* monoclinic TaNb$_{2}$VO$_{10}$ [Pm, No. 6]: DFT (r2SCAN) formation energy -2.80 eV per atom